First-principles data

Hf2TaNbTi4O16 (Imm2) / DFT-r2SCAN (remark: doubtful: it includes the strain energy of another functional's geometry) / E_mix (ref. HfNbTi2O8 and HfTaTi2O8, both Cmm2): -4.900 meV/atom